Calculations on C trapped at a vacancy of Ti in TiSi2 (Cmcm) with PBEsol on rescaled r²SCAN geometries (remark: not checked against measurements) yield a log10 of the vacancy concentration per host atom required to trap 50% of the C at 100 °C of -8.2, a log10 of the vacancy concentration per host atom required to trap 50% of the C at 400 °C of -4.7 and a log10 of the vacancy concentration per host atom required to trap 50% of the C at 800 °C of -3.0.